DFT results

rock-salt GaN co-doped with 8.33 at.% Li and 16.7 at.% Zr (cation basis), stress-free, Ga36Zr8Li4N48 SQS supercell, one configuration / LDA (remark: the same calculation in r2SCAN+rVV10 missed its lab check) / total energy relative to the wurtzite structure: 437.9 meV per formula unit
(Li, Nb) co-doped layered hexagonal GaN with 4.17% Li and 4.17% Nb on the cation sites, layers held flat, stress-free, Ga44Li2Nb2N48 SQS supercell, one configuration / r2SCAN+rVV10 (remark: not checked against measurements) / total energy relative to the wurtzite structure: 382.7 meV per formula unit
layered hexagonal (held flat) AlN with Be on 18.8% of the cation sites and compensating vacancies on 6.25% of the N sites, stress-free, one quasi-random Al39Be9N45 cell / LDA (remark: not checked against measurements) / total energy relative to the wurtzite structure: 144.3 meV per formula unit
(Ga, La) co-doped layered hexagonal AlN with 4.17% Ga and 4.17% La on the cation sites, layers held flat, stress-free, Al44Ga2La2N48 SQS supercell, one configuration / r2SCAN (remark: not checked against measurements) / total energy relative to the wurtzite structure: 285.4 meV per formula unit